Relaxed structures from a DFT study of S on Si's site next to a vacancy of Si in Si (Fd-3m)

They can include metastable forms and reference structures, such as a clean host or a free molecule. Learned potentials proposed many of the starting structures, and made any amorphous part.

A periodic cell (SSi254, net moment 2 μB), relaxed in HSE06:
255
Lattice="-10.8781 10.8781 10.8781 10.8781 -10.8781 10.8781 10.8781 10.8781 -10.8781" pbc="T T T"
Si 10.877 8.162 -8.158
Si 8.16 10.884 -8.157
Si 9.518 6.799 -6.798
Si 5.436 5.436 -5.437
Si 10.878 5.441 -5.434
Si 16.314 5.437 -5.436
Si 8.158 8.16 -5.439
Si 8.147 13.598 -5.428
Si 5.439 16.306 -5.428
Si 4.078 4.075 -4.075
Si 14.956 4.075 -4.074
Si 6.8 6.796 -4.081
Si 12.244 6.798 -4.072
Si 9.522 9.519 -4.081
Si 6.796 12.232 -4.077
Si 16.319 2.722 -2.711
Si 2.713 5.438 -2.714
Si 8.156 5.436 -2.717
Si 13.606 5.439 -2.71
Si 5.442 8.161 -2.722
Si 10.88 8.159 -2.718
Si 8.162 10.878 -2.72
Si 5.44 13.599 -2.721
Si 2.719 16.321 -2.72
Si 4.076 1.363 -1.357
Si 6.794 4.075 -1.358
Si 12.24 4.066 -1.369
Si 4.085 6.793 -1.365
Si 9.521 6.796 -1.36
Si 6.808 9.516 -1.363
Si 4.083 12.242 -1.364
Si 6.796 14.956 -1.354
Si 1.353 4.105 -1.325
Si -0.001 0.004 0.003
Si 16.318 0.006 0.002
Si 2.711 2.721 0.008
Si 8.158 2.71 -0.008
Si 13.603 2.721 0.002
Si 5.433 5.438 0.006
Si 10.88 5.431 -0.005
Si -0.038 5.461 0.046
Si 2.744 8.197 -0.024
Si 8.162 8.156 0.001
Si 0.037 10.903 -0.024
Si 5.456 10.889 -0.01
Si 2.73 13.615 -0.01
Si -0.003 16.321 0.001
Si 1.384 6.853 1.335
Si -1.306 9.544 1.335
Si 4.078 -1.356 1.359
Si 9.513 -1.358 1.358
Si 20.392 -1.357 1.358
Si 1.349 1.367 1.37
Si 6.785 1.369 1.358
Si 12.238 1.359 1.357
Si 17.679 1.371 1.364
Si -1.398 4.136 1.447
Si 4.045 4.105 1.366
Si 9.517 4.073 1.354
Si 14.968 4.082 1.364
Si 6.801 6.796 1.36
Si 12.24 6.794 1.358
Si 4.108 9.528 1.35
Si 9.521 9.518 1.361
Si 6.807 12.241 1.363
Si 1.369 12.267 1.35
Si 4.082 14.967 1.363
Si 1.359 17.68 1.361
S 0.082 8.241 2.637
Si 5.437 -2.717 2.719
Si 16.316 -2.719 2.718
Si 2.717 0.004 2.72
Si 8.15 0.006 2.717
Si 13.599 0.002 2.719
Si -0.007 2.736 2.726
Si 5.418 2.734 2.721
Si 10.878 2.718 2.718
Si 16.33 2.733 2.73
Si 8.16 5.434 2.72
Si 13.603 5.441 2.721
Si 5.445 8.158 2.721
Si 10.881 8.158 2.721
Si 2.744 10.903 2.682
Si 8.162 10.877 2.723
Si -0.001 13.604 2.721
Si 5.442 13.601 2.717
Si 2.718 16.321 2.723
Si 2.674 5.461 2.757
Si -2.698 10.833 2.757
Si -2.618 5.54 2.918
Si 1.384 9.544 4.025
Si 4.079 -4.076 4.083
Si 9.518 -4.079 4.079
Si 1.361 -1.357 4.084
Si 6.792 -1.354 4.08
Si 12.237 -1.36 4.076
Si 17.678 -1.359 4.076
Si -1.365 1.369 4.085
Si 4.059 1.376 4.084
Si 9.514 1.361 4.077
Si 14.961 1.364 4.077
Si -4.06 4.099 4.085
Si 1.272 4.136 4.117
Si 6.794 4.079 4.08
Si 12.238 4.081 4.076
Si 4.082 6.8 4.078
Si 9.518 6.799 4.08
Si -4.023 9.432 4.117
Si 6.801 9.518 4.083
Si -1.359 12.241 4.078
Si 4.085 12.244 4.085
Si -4.08 14.953 4.08
Si 1.359 14.961 4.083
Si -0.199 5.541 5.337
Si -2.62 7.962 5.339
Si 2.725 -2.717 5.448
Si 8.153 -2.72 5.438
Si 13.596 -2.722 5.436
Si -0.001 0.006 5.438
Si 5.429 0.009 5.44
Si 10.875 -0.001 5.435
Si 16.318 0 5.435
Si 8.155 2.717 5.441
Si 13.597 2.721 5.435
Si 2.686 2.751 5.428
Si 5.435 5.436 5.443
Si 10.879 5.439 5.439
Si 2.674 8.121 5.417
Si 8.16 8.159 5.444
Si -5.408 10.846 5.428
Si -0.038 10.833 5.417
Si 5.433 10.872 5.44
Si -2.724 13.594 5.443
Si 2.713 13.593 5.44
Si 8.156 13.595 5.442
Si 1.272 6.761 6.742
Si -1.397 9.432 6.743
Si 9.518 -6.799 6.803
Si 6.798 -4.08 6.803
Si 12.237 -4.083 6.796
Si 4.088 -1.358 6.813
Si 9.515 -1.36 6.796
Si 14.96 -1.362 6.79
Si 1.355 1.371 6.797
Si 6.793 1.359 6.803
Si 12.235 1.363 6.79
Si -1.366 4.099 6.779
Si 4.063 4.082 6.797
Si 9.515 4.081 6.797
Si 14.951 4.077 6.801
Si -4.06 6.793 6.779
Si 6.794 6.799 6.8
Si 12.238 6.803 6.798
Si -6.789 9.514 6.797
Si 4.045 9.512 6.774
Si 9.517 9.525 6.806
Si -4.077 12.222 6.797
Si 1.353 12.204 6.774
Si 6.794 12.237 6.804
Si -1.361 14.953 6.8
Si 13.608 0.011 8.141
Si -0.011 2.733 8.146
Si 2.686 5.451 8.127
Si -5.427 8.148 8.146
Si -0.007 8.152 8.143
Si 5.418 8.157 8.144
Si -2.709 10.846 8.127
Si -0.002 13.577 8.144
Si 10.876 -8.144 8.179
Si 8.155 -5.443 8.163
Si 5.453 -2.721 8.179
Si 10.877 -2.72 8.152
Si 2.717 0.006 8.157
Si 8.157 -0.006 8.164
Si 5.43 2.722 8.157
Si 10.88 2.723 8.156
Si -2.731 5.428 8.159
Si 8.155 5.437 8.162
Si 10.878 8.161 8.16
Si -8.153 10.877 8.157
Si 2.711 10.87 8.157
Si 8.158 10.887 8.168
Si -5.438 13.59 8.157
Si 9.513 -9.502 9.538
Si 6.801 -6.796 9.535
Si 4.095 -4.084 9.538
Si 9.519 -4.078 9.516
Si 1.363 -1.359 9.519
Si 12.247 -1.35 9.489
Si -1.357 1.364 9.514
Si 4.082 1.357 9.522
Si 9.512 1.366 9.513
Si 1.355 4.082 9.508
Si 6.793 4.075 9.52
Si 12.235 4.089 9.515
Si -6.795 6.802 9.514
Si -1.365 6.794 9.509
Si 4.059 6.794 9.502
Si 9.514 6.802 9.518
Si -9.518 9.522 9.519
Si -4.077 9.514 9.508
Si 1.349 9.508 9.511
Si 6.785 9.521 9.51
Si -1.365 12.218 9.502
Si 4.076 12.235 9.516
Si 6.824 -1.366 9.553
Si 8.17 -8.127 10.911
Si 5.47 -5.427 10.911
Si 8.18 -2.757 10.924
Si 2.723 -2.72 10.881
Si 0 0.002 10.877
Si 5.44 -0.008 10.886
Si -2.716 2.721 10.879
Si 2.717 2.721 10.873
Si 8.157 2.714 10.884
Si -5.439 5.443 10.879
Si -0.001 5.441 10.873
Si 5.429 5.439 10.87
Si -8.158 8.159 10.877
Si -2.718 8.158 10.873
Si 2.717 8.158 10.874
Si 8.15 8.161 10.873
Si -5.438 10.877 10.873
Si -0.001 10.876 10.874
Si 4.086 -1.37 12.248
Si 6.824 1.326 12.244
Si 1.363 1.359 12.237
Si -1.356 4.081 12.237
Si 4.088 4.066 12.236
Si 9.514 4.083 12.238
Si -4.078 6.803 12.237
Si 1.361 6.794 12.236
Si 6.792 6.798 12.232
Si 4.078 9.519 12.235
Si 6.855 -4.117 12.326
Si 5.455 -2.726 13.604
Si 2.723 -0.002 13.598
Si 0.002 2.718 13.597
Si 5.453 2.699 13.599
Si -2.72 5.439 13.596
Si 2.724 5.431 13.595
Si 8.153 5.441 13.598
Si -0.001 8.158 13.595
Si 4.088 -4.084 14.963
Si 1.362 -1.358 14.962
Si 4.095 1.34 14.962
Si -1.358 1.361 14.961
Si -4.078 4.081 14.961
Si 1.365 4.073 14.958
Si 4.079 6.796 14.955
Si 2.724 -2.72 16.316
Si 0.002 0.006 16.326
Si 2.728 2.71 16.318
Si -0.001 5.434 16.316
Si 1.361 1.369 17.691

A periodic cell (SSi254), relaxed in HSE06:
255
Lattice="-10.8781 10.8781 10.8781 10.8781 -10.8781 10.8781 10.8781 10.8781 -10.8781" pbc="T T T"
Si 10.875 8.16 -8.157
Si 9.516 6.797 -6.798
Si 6.802 9.512 -6.802
Si 9.509 12.24 -6.799
Si 10.881 5.444 -5.424
Si 8.162 8.158 -5.435
Si 10.871 10.883 -5.441
Si 8.118 13.561 -5.423
Si 9.516 4.08 -4.074
Si 14.957 4.079 -4.073
Si 6.8 6.795 -4.08
Si 12.257 6.797 -4.056
Si 9.527 9.515 -4.074
Si 6.784 12.206 -4.064
Si 4.094 14.96 -4.082
Si 16.316 2.72 -2.716
Si 8.155 5.439 -2.71
Si 13.631 5.443 -2.686
Si 5.441 8.161 -2.723
Si 10.889 8.159 -2.707
Si 8.163 10.869 -2.713
Si 5.44 13.593 -2.715
Si 2.73 16.322 -2.726
Si 4.077 1.363 -1.356
Si 6.79 4.079 -1.351
Si 12.245 4.072 -1.363
Si 4.081 6.794 -1.369
Si 9.523 6.797 -1.354
Si 6.806 9.511 -1.356
Si 4.078 12.24 -1.362
Si 9.517 1.368 -1.346
Si 1.357 4.097 -1.336
Si 6.783 14.942 -1.327
Si 5.436 0.004 0.005
Si 10.879 0.006 0.008
Si 2.709 2.717 0.006
Si 8.154 2.729 0.011
Si 13.609 2.725 0.003
Si 19.036 2.704 -0.016
Si 5.422 5.441 0.011
Si 10.886 5.436 0.002
Si 2.737 8.201 -0.036
Si 8.16 8.154 0.007
Si 0.044 10.917 -0.039
Si 5.451 10.887 -0.008
Si 2.73 13.622 -0.013
Si 1.379 6.852 1.316
Si 4.097 9.529 1.35
Si 9.524 9.531 1.347
Si -1.292 9.558 1.32
Si 1.367 12.279 1.345
Si 4.079 -1.359 1.365
Si 9.511 -1.352 1.365
Si 1.359 1.346 1.363
Si 6.777 1.379 1.367
Si 12.244 1.366 1.364
Si 17.675 1.355 1.355
Si 4.026 4.11 1.371
Si 9.519 4.086 1.366
Si 14.981 4.083 1.363
Si 6.793 6.796 1.365
Si 12.253 6.8 1.361
Si 6.806 12.234 1.367
Si 4.077 14.969 1.369
Si 1.356 17.679 1.361
S 0.09 8.257 2.621
Si 5.439 -2.717 2.724
Si 10.874 -2.721 2.719
Si 2.718 -0.002 2.724
Si 8.144 0.013 2.722
Si 13.599 -0.002 2.72
Si 19.036 -0.003 2.716
Si -0.001 2.709 2.706
Si 5.402 2.744 2.725
Si 10.881 2.725 2.723
Si 16.326 2.718 2.721
Si 8.154 5.439 2.727
Si 13.618 5.444 2.723
Si 5.429 8.155 2.723
Si 10.886 8.167 2.711
Si 2.737 10.914 2.677
Si 8.16 10.871 2.724
Si -0.005 13.611 2.719
Si 5.441 13.601 2.718
Si 2.714 16.323 2.728
Si 2.637 5.464 2.758
Si -2.678 10.817 2.768
Si -2.435 5.385 2.98
Si 1.379 9.562 4.026
Si 4.078 -4.075 4.087
Si 9.516 -4.08 4.081
Si 1.358 -1.36 4.087
Si 12.234 -1.361 4.077
Si 6.775 -1.335 4.084
Si 4.009 1.419 4.087
Si 9.512 1.367 4.079
Si 14.962 1.358 4.076
Si -4.051 4.062 4.076
Si 6.782 4.084 4.084
Si 12.247 4.087 4.076
Si 1.116 4.243 4.098
Si 4.053 6.802 4.076
Si 9.52 6.806 4.072
Si 6.793 9.513 4.082
Si -1.356 12.246 4.083
Si 4.081 12.248 4.085
Si 1.355 14.964 4.086
Si -3.895 9.338 4.159
Si -0.615 5.75 5.132
Si 5.437 -5.439 5.443
Si 8.146 -2.71 5.436
Si 13.592 -2.727 5.433
Si 5.399 0.037 5.438
Si 10.875 0.004 5.435
Si 16.312 -0.013 5.434
Si 8.147 2.721 5.443
Si 13.608 2.726 5.434
Si 2.596 2.826 5.399
Si -5.401 5.429 5.449
Si 5.413 5.44 5.439
Si 10.883 5.446 5.433
Si 2.637 8.12 5.415
Si 8.154 8.151 5.439
Si -5.338 10.794 5.43
Si -0.039 10.848 5.432
Si 5.422 10.867 5.437
Si -2.723 13.6 5.443
Si 2.713 13.599 5.443
Si 8.155 13.588 5.439
Si -5.441 16.313 5.439
Si 2.725 -2.715 5.453
Si -2.433 7.897 5.495
Si 1.117 6.781 6.637
Si -1.448 4.161 6.718
Si 6.797 -4.074 6.803
Si 12.233 -4.086 6.792
Si 9.51 -1.353 6.794
Si 14.955 -1.369 6.788
Si 4.082 -1.348 6.816
Si 1.338 1.394 6.783
Si 6.779 1.366 6.805
Si 12.238 1.37 6.785
Si 4.018 4.097 6.781
Si 9.513 4.088 6.791
Si -4.051 6.801 6.816
Si 6.782 6.795 6.794
Si 12.247 6.803 6.792
Si -6.776 9.515 6.795
Si -1.385 9.505 6.834
Si 4.026 9.508 6.768
Si 9.519 9.512 6.793
Si -4.075 12.232 6.803
Si 1.357 12.215 6.781
Si 6.789 12.23 6.799
Si -6.799 14.951 6.8
Si 10.873 -2.719 8.146
Si 13.608 0.013 8.135
Si 5.403 2.734 8.145
Si 10.88 2.73 8.148
Si -0.036 2.792 8.086
Si 2.597 5.479 8.053
Si 5.402 8.153 8.135
Si 8.154 10.867 8.15
Si 10.878 -8.151 8.169
Si 8.155 -5.443 8.156
Si 13.591 -5.442 8.157
Si 5.456 -2.715 8.184
Si 2.708 0.024 8.15
Si 8.15 -0.004 8.166
Si -2.761 5.423 8.197
Si 8.147 5.436 8.157
Si -5.429 8.157 8.16
Si 0 8.173 8.171
Si 10.881 8.155 8.153
Si -8.147 10.875 8.153
Si -2.72 10.894 8.175
Si 2.709 10.872 8.161
Si -5.44 13.594 8.159
Si -0.001 13.587 8.151
Si 6.803 -6.803 9.525
Si 9.522 -4.082 9.51
Si 1.378 -1.354 9.525
Si 12.245 -1.345 9.477
Si -1.359 1.396 9.482
Si 4.079 1.357 9.521
Si 9.509 1.374 9.504
Si 1.338 4.096 9.484
Si 6.779 4.073 9.512
Si 12.238 4.093 9.508
Si -6.794 6.802 9.52
Si -1.369 6.799 9.517
Si 4.009 6.792 9.46
Si 9.512 6.799 9.511
Si -9.513 9.514 9.513
Si -4.081 9.524 9.524
Si 1.36 9.515 9.533
Si 6.777 9.511 9.5
Si 4.077 12.235 9.516
Si 9.517 12.224 9.51
Si 4.139 -4.087 9.574
Si 6.831 -1.374 9.564
Si 5.399 5.441 10.841
Si 10.839 -5.432 10.908
Si 8.2 -2.768 10.939
Si 2.751 -2.717 10.894
Si 0.004 0.022 10.857
Si 5.447 -0.01 10.888
Si -2.715 2.713 10.888
Si 2.708 2.728 10.855
Si 8.15 2.713 10.882
Si -5.444 5.445 10.891
Si -0.007 5.441 10.874
Si 10.875 5.444 10.874
Si -8.158 8.158 10.88
Si -2.72 8.162 10.882
Si 2.718 8.154 10.881
Si 8.144 8.156 10.865
Si 5.436 10.873 10.875
Si 10.879 10.87 10.873
Si 5.54 -5.43 10.962
Si 1.378 1.353 12.233
Si -1.351 4.074 12.242
Si 4.082 4.062 12.226
Si 9.51 4.085 12.232
Si -4.076 6.802 12.245
Si 1.358 6.791 12.238
Si 6.775 6.794 12.214
Si 4.08 9.513 12.238
Si 9.511 9.513 12.23
Si 9.492 -6.834 12.251
Si 4.137 -1.393 12.271
Si 6.831 1.314 12.252
Si 6.982 -4.159 12.417
Si 5.53 -2.759 13.637
Si 2.751 -0.016 13.596
Si 0.011 2.707 13.597
Si 5.457 2.694 13.593
Si -2.717 5.435 13.599
Si 2.725 5.425 13.594
Si 8.146 5.443 13.588
Si 5.439 8.154 13.596
Si 4.114 -4.091 14.97
Si 1.375 -1.36 14.957
Si 4.139 1.304 14.966
Si -1.355 1.354 14.959
Si -4.078 4.08 14.962
Si 1.379 4.056 14.959
Si 6.797 4.075 14.952
Si 4.078 6.792 14.953
Si 2.74 -2.723 16.312
Si 0.008 -0.002 16.32
Si 2.753 2.685 16.314
Si 0.003 5.424 16.312
Si 1.367 1.363 17.685
Si -1.362 4.074 17.677

A periodic cell (SSi254, charge -1, net moment 1 μB), relaxed in r2SCAN:
255
Lattice="-10.8885 10.8885 10.8885 10.8885 -10.8885 10.8885 10.8885 10.8885 -10.8885" pbc="T T T"
Si 10.885 8.172 -8.167
Si 8.167 10.903 -8.167
Si 9.523 6.808 -6.807
Si 6.81 9.535 -6.808
Si 10.879 5.445 -5.443
Si 16.326 5.444 -5.443
Si 8.166 8.172 -5.442
Si 6.805 6.803 -4.084
Si 12.245 6.806 -4.084
Si 9.531 9.535 -4.084
Si 6.81 12.262 -4.092
Si 4.096 14.98 -4.094
Si 8.161 5.442 -2.717
Si 13.606 5.446 -2.725
Si 5.444 8.171 -2.725
Si 10.89 8.171 -2.72
Si 8.167 10.899 -2.728
Si 5.447 13.615 -2.725
Si 2.731 16.335 -2.729
Si 4.076 1.365 -1.356
Si 6.795 4.079 -1.357
Si 12.248 4.072 -1.371
Si 17.687 4.078 -1.358
Si 4.083 6.8 -1.368
Si 9.529 6.804 -1.361
Si 14.974 6.796 -1.358
Si 6.812 9.53 -1.368
Si 4.086 12.255 -1.368
Si 1.348 4.108 -1.33
Si 6.799 14.969 -1.345
Si -0.002 0.012 0.003
Si 10.886 0.006 0.009
Si 16.333 0.003 0.001
Si 2.706 2.726 0.009
Si 8.163 2.722 0.002
Si 13.613 2.725 0.001
Si 5.429 5.443 0.009
Si 10.891 5.44 -0.004
Si 2.733 8.197 -0.025
Si 8.166 8.166 -0.001
Si 0.029 10.903 -0.025
Si 5.454 10.897 -0.01
Si 2.728 13.624 -0.01
Si 1.368 6.85 1.331
Si -1.318 9.538 1.331
Si 4.074 -1.351 1.363
Si 9.518 -1.357 1.364
Si 14.973 -1.36 1.364
Si 20.41 -1.353 1.359
Si 1.334 1.389 1.383
Si 6.784 1.375 1.363
Si 12.249 1.365 1.365
Si 17.691 1.373 1.356
Si 4.032 4.115 1.373
Si 9.526 4.084 1.361
Si 14.983 4.083 1.357
Si 6.803 6.804 1.36
Si 12.257 6.802 1.359
Si 4.101 9.533 1.35
Si 9.53 9.529 1.359
Si 6.811 12.249 1.365
Si 1.364 12.271 1.35
Si 4.08 14.98 1.365
Si 1.358 17.699 1.36
S 0.072 8.241 2.649
Si 5.437 -2.715 2.723
Si 16.336 -2.719 2.725
Si 2.708 0.017 2.722
Si 8.153 0.01 2.723
Si 13.608 -0.001 2.725
Si 5.412 2.742 2.725
Si 10.89 2.728 2.726
Si 16.344 2.735 2.733
Si -0.032 2.776 2.725
Si 8.163 5.443 2.723
Si 13.625 5.447 2.722
Si 5.441 8.163 2.723
Si 10.893 8.166 2.72
Si 2.737 10.907 2.691
Si 8.167 10.884 2.726
Si -0.006 13.611 2.724
Si 5.442 13.611 2.72
Si 2.715 16.336 2.726
Si 2.651 5.47 2.769
Si -2.698 10.82 2.77
Si -2.562 5.583 2.901
Si 1.378 9.549 4.042
Si 4.078 -4.078 4.086
Si 9.522 -4.086 4.084
Si 1.356 -1.351 4.087
Si 12.244 -1.364 4.08
Si 6.788 -1.346 4.086
Si -1.371 1.388 4.086
Si 4.035 1.402 4.093
Si 9.522 1.366 4.082
Si 14.974 1.365 4.073
Si 6.794 4.086 4.084
Si 12.256 4.09 4.081
Si 1.188 4.222 4.147
Si 4.072 6.808 4.084
Si 9.528 6.804 4.081
Si 6.804 9.523 4.085
Si -1.361 12.242 4.085
Si 4.083 12.252 4.088
Si -4.083 14.963 4.083
Si 1.354 14.973 4.085
Si 6.802 14.971 4.086
Si -3.946 9.36 4.151
Si 8.155 -2.718 5.441
Si 13.61 -2.724 5.44
Si -0.008 0.017 5.44
Si 5.417 0.024 5.442
Si 10.885 0.002 5.44
Si 16.335 0.009 5.439
Si 8.158 2.723 5.446
Si 13.619 2.727 5.439
Si -2.739 2.755 5.437
Si 2.642 2.798 5.419
Si -5.409 5.432 5.437
Si 5.43 5.442 5.448
Si 10.892 5.446 5.445
Si -0.307 5.712 5.354
Si -2.458 7.881 5.375
Si 2.67 8.127 5.438
Si 8.164 8.158 5.444
Si -5.371 10.814 5.421
Si -0.042 10.841 5.439
Si 5.435 10.88 5.444
Si -2.727 13.601 5.448
Si 2.711 13.605 5.444
Si 8.163 13.606 5.445
Si -5.446 16.327 5.446
Si 2.72 -2.715 5.45
Si 9.526 -6.807 6.807
Si 6.801 -4.082 6.807
Si 12.249 -4.087 6.799
Si 4.085 -1.353 6.817
Si 9.522 -1.359 6.8
Si 14.977 -1.359 6.793
Si 1.349 1.387 6.799
Si 6.794 1.362 6.809
Si 12.25 1.369 6.793
Si -1.371 4.143 6.77
Si 4.053 4.088 6.803
Si 9.523 4.086 6.803
Si -4.03 6.805 6.776
Si 1.272 6.771 6.777
Si 6.796 6.801 6.805
Si 12.255 6.811 6.804
Si -6.783 9.519 6.8
Si -1.399 9.455 6.79
Si 4.047 9.522 6.783
Si 9.526 9.522 6.802
Si -4.081 12.225 6.804
Si 1.353 12.218 6.784
Si 6.799 12.244 6.804
Si -6.807 14.964 6.808
Si -1.367 14.966 6.806
Si 4.076 14.968 6.805
Si 13.619 0.011 8.148
Si -0.022 2.757 8.139
Si 2.694 5.463 8.148
Si -5.416 8.148 8.144
Si 10.886 -8.158 8.181
Si 8.158 -5.45 8.166
Si 13.601 -5.449 8.168
Si 5.451 -2.722 8.182
Si 10.883 -2.726 8.155
Si 2.714 0.015 8.161
Si 8.159 -0.007 8.169
Si 5.427 2.726 8.162
Si 10.89 2.724 8.163
Si -2.74 5.431 8.182
Si 8.16 5.441 8.17
Si 0.006 8.177 8.178
Si 5.422 8.162 8.154
Si 10.891 8.168 8.167
Si -8.155 10.883 8.161
Si -2.708 10.872 8.156
Si 2.712 10.881 8.17
Si 8.165 10.882 8.16
Si -5.444 13.599 8.163
Si -0.006 13.592 8.156
Si 5.441 13.61 8.165
Si 9.525 -4.084 9.521
Si 1.368 -1.357 9.531
Si 12.255 -1.353 9.494
Si -1.358 1.377 9.516
Si 4.085 1.356 9.533
Si 9.519 1.363 9.52
Si 1.354 4.087 9.517
Si 6.797 4.075 9.53
Si 12.25 4.093 9.52
Si -6.795 6.811 9.519
Si -1.366 6.804 9.524
Si 4.067 6.799 9.522
Si 9.523 6.808 9.526
Si -9.526 9.534 9.53
Si -4.083 9.525 9.52
Si 1.356 9.525 9.544
Si 6.79 9.527 9.516
Si -1.369 12.241 9.527
Si 4.078 12.247 9.524
Si 9.517 12.247 9.525
Si 6.829 -1.373 9.56
Si 8.176 -8.157 10.887
Si 5.461 -5.431 10.896
Si 10.831 -5.438 10.931
Si 8.173 -2.778 10.933
Si 2.735 -2.721 10.893
Si -0.001 0.007 10.882
Si 5.447 -0.014 10.897
Si -2.721 2.72 10.893
Si 2.718 2.723 10.883
Si 8.162 2.709 10.897
Si -5.449 5.448 10.894
Si -0.003 5.446 10.887
Si 5.438 5.443 10.887
Si 10.886 5.446 10.887
Si -8.163 8.167 10.885
Si -2.724 8.167 10.888
Si 2.725 8.166 10.896
Si 8.159 8.17 10.884
Si -5.447 10.888 10.885
Si 4.093 4.065 12.25
Si 9.523 4.083 12.248
Si 6.801 6.805 12.247
Si 9.434 -6.761 12.304
Si 6.864 -4.177 12.317
Si 4.114 -1.388 12.273
Si 6.834 1.313 12.263
Si 1.37 1.354 12.251
Si -1.358 4.082 12.252
Si -4.087 6.811 12.252
Si 1.362 6.798 12.252
Si 5.503 -2.755 13.618
Si 2.739 -0.013 13.61
Si 0.005 2.716 13.611
Si 5.461 2.692 13.613
Si -2.726 5.442 13.61
Si 2.729 5.433 13.611
Si 8.161 5.444 13.611
Si -0.006 8.163 13.61
Si 6.849 -6.763 14.914
Si 4.11 -4.091 14.976
Si 1.37 -1.364 14.975
Si 4.122 1.316 14.982
Si -1.358 1.358 14.974
Si 1.374 4.068 14.974
Si 4.085 6.802 14.97
Si 2.738 -2.728 16.328
Si 0.005 -0.001 16.338
Si 2.743 2.697 16.33
Si 0.002 5.435 16.329
Si 1.366 1.365 17.704
